Within r2SCAN+SOC, Ca2PtAu3 (#166) (keeping the Ca2PtNi3 lattice) is found to have an electronic density of states near the Fermi level (within about 0.2 eV) of 0.441 states/eV per atom. Ir2NiAu2 (R-3m) was studied in PBEsol+SOC, where its electronic density of states near the Fermi level (within about 0.2 eV) equals 1.065 states/eV per atom, its maximum spin magnetic moment on a single atom equals 0.148 μ_B and its magnitude of the largest atomic orbital magnetic moment equals 0.023 μ_B. MgCu4Te2Se3 (#1) was studied in HSE06, where its electronic density of states near the Fermi level (within about 0.2 eV) equals 0.511 states/eV per atom. Within r2SCAN, TiAg2In4 (P4/mmm) is found to have an electronic density of states near the Fermi level (within about 0.2 eV) of 0.393 states/eV per atom. Within r2SCAN, AlYPd2 (#123) (keeping the MgYPd2 lattice) is found to have an electronic density of states near the Fermi level (within about 0.2 eV) of 0.455 states/eV per atom, an average Fermi velocity of 6.802 10⁵ m/s, a direction-averaged Drude plasma frequency of 5.933 eV, an in-plane Drude plasma frequency of 6.053 eV, a ħω_p,c of 5.684 eV and a direction-averaged ρλ of 10.35 10⁻¹⁶ Ω m². SrAgSn3 (#107) was studied in AM05+U+SOC, where its electronic density of states near the Fermi level (within about 0.2 eV) equals 0.305 states/eV per atom. B2 IrAl (Pm-3m) was studied in HSE06, where its electronic density of states near the Fermi level (within about 0.2 eV) equals 0.143 states/eV per atom. Within PBEsol, BaTiMnP2O (#47) (keeping the BaTiMnAs2O lattice) is found to have an electronic density of states near the Fermi level (within about 0.2 eV) of 0.568 states/eV per atom, a spin polarization ratio near the Fermi energy of -5.47 % and a maximum spin magnetic moment on a single atom of 2.779 μ_B. Within HISS, NbSe (P63/mmc) is found to have an electronic density of states near the Fermi level (within about 0.2 eV) of 0.561 states/eV per atom and an average Fermi velocity of 6.433 10⁵ m/s. Within WC, Pt2Cu2Al (#139) is found to have an electronic density of states near the Fermi level (within about 0.2 eV) of 0.217 states/eV per atom. LaAl2Sb (P4/mmm) was studied in PBEsol, where its electronic density of states near the Fermi level (within about 0.2 eV) equals 0.490 states/eV per atom, its G_VRH equals 35.93 GPa, its Young's modulus (Voigt–Reuss–Hill average) equals 91.18 GPa, its elastic stiffness constant C11 equals 101.2 GPa, its elastic stiffness constant C12 equals 62.19 GPa and its elastic stiffness constant C13 equals 41.46 GPa. Within r2SCAN, MgCoGe (#129) is found to have an electronic density of states near the Fermi level (within about 0.2 eV) of 0.481 states/eV per atom. CaTi2Ir2 (#139) (under 7.5 GPa pressure) was studied in rMS-RPBEl, where its electronic density of states near the Fermi level (within about 0.2 eV) equals 0.760 states/eV per atom. Within LDA, FeB-type TiSi (#62) (+1% biaxial strain parallel to (001), zero out-of-plane strain) is found to have an electronic density of states near the Fermi level (within about 0.2 eV) of 0.322 states/eV per atom. Within r2SCAN+rVV10, Pt7Ni (#225) (+2% isotropic strain within the (001) plane) is found to have an electronic density of states near the Fermi level (within about 0.2 eV) of 1.399 states/eV per atom, a spin polarization ratio near the Fermi energy of -29.86 %, a maximum spin magnetic moment on a single atom of 1.130 μ_B, an elastic strain energy of 9.514 meV atom⁻¹ and a mean in-plane stress (negative in compression) of 4.828 GPa. SiGe (R3) (at 7.5 GPa) was studied in PBEsol, where its electronic density of states near the Fermi level (within about 0.2 eV) equals 0.182 states/eV per atom. Within WC, CdZrNi2 (#123) is found to have an electronic density of states near the Fermi level (within about 0.2 eV) of 0.707 states/eV per atom and an average Fermi velocity of 3.879 10⁵ m/s. NbTiMo4 (Cmm2) was studied in optB88-vdW, where its electronic density of states near the Fermi level (within about 0.2 eV) equals 0.857 states/eV per atom. Sr6AsN (#12) was studied in LDA, where its electronic density of states near the Fermi level (within about 0.2 eV) equals 0.718 states/eV per atom. HfV3C4 (Pmm2) was studied in vdW-DF-C09, where its electronic density of states near the Fermi level (within about 0.2 eV) equals 0.543 states/eV per atom. InAl2AsBi2 (#156) was studied in HSE06, where its electronic density of states near the Fermi level (within about 0.2 eV) equals 0.044 states/eV per atom, its G_VRH equals 24.82 GPa, its Young's modulus (Voigt–Reuss–Hill average) equals 63.45 GPa, its elastic stiffness constant C11 equals 82.28 GPa, its elastic stiffness constant C12 equals 31.69 GPa and its elastic stiffness constant C13 equals 26.16 GPa. L12 Ni3Ge (Pm-3m) (-0.8% uniaxial strain along [111]) was studied in PBEsol, where its electronic density of states near the Fermi level (within about 0.2 eV) equals 0.587 states/eV per atom, its average Fermi velocity equals 1.453 10⁵ m/s, its elastic strain energy equals 0.686 meV atom⁻¹ and its uniaxial normal stress (compression negative) equals -2.521 GPa. Within HSE06, In2GaTe3 (#164) is found to have an electronic density of states near the Fermi level (within about 0.2 eV) of 0.408 states/eV per atom. Within HSE06, W3NbC2N2 (#25) is found to have an electronic density of states near the Fermi level (within about 0.2 eV) of 0.223 states/eV per atom. Within HSE06, Sc3Rh2In3 (#189) is found to have an electronic density of states near the Fermi level (within about 0.2 eV) of 0.483 states/eV per atom. LaScAs (#129) (keeping the SrScAs lattice) was studied in LAK, where its electronic density of states near the Fermi level (within about 0.2 eV) equals 1.287 states/eV per atom. Within HSE06, B2 RuAl (#221) (+1.5% shear, axes [001] and [110]) is found to have an electronic density of states near the Fermi level (within about 0.2 eV) of 0.623 states/eV per atom, an average Fermi velocity of 6.769 10⁵ m/s, an elastic strain energy of 1.241 meV atom⁻¹ and a τ of 2.011 GPa. Sc2CdIn (#225) was studied in AM05, where its electronic density of states near the Fermi level (within about 0.2 eV) equals 0.901 states/eV per atom and its average Fermi velocity equals 2.365 10⁵ m/s. Within HSE12, Ni3AuIn4 (Im-3m) is found to have an electronic density of states near the Fermi level (within about 0.2 eV) of 0.207 states/eV per atom. TiNbMoCu (#216) (+0.5% isotropic strain within the (001) plane) was studied in r2SCAN+SOC, where its electronic density of states near the Fermi level (within about 0.2 eV) equals 0.947 states/eV per atom, its average Fermi velocity equals 3.448 10⁵ m/s, its elastic strain energy equals 0.416 meV atom⁻¹ and its mean in-plane stress (negative in compression) equals 0.900 GPa. Within PBEsol, MgSn2Sb2 (#36) is found to have an electronic density of states near the Fermi level (within about 0.2 eV) of 0.262 states/eV per atom, a G_VRH of 13.95 GPa, a Young's modulus (Voigt–Reuss–Hill average) of 37.07 GPa, a Poisson's ratio (Voigt–Reuss–Hill average) of 0.329, a longitudinal wave speed cL in a polycrystal of 2.991 km/s and a speed of sound (shear waves, polycrystal) of 1.511 km/s. Within PBEsol, Ba3La (Fm-3m) is found to have an electronic density of states near the Fermi level (within about 0.2 eV) of 1.104 states/eV per atom, an average Fermi velocity of 3.324 10⁵ m/s, a G_VRH of 9.90 GPa, a Young's modulus (Voigt–Reuss–Hill average) of 23.65 GPa, an elastic stiffness constant C11 of 20.45 GPa and an elastic stiffness constant C12 of 9.14 GPa.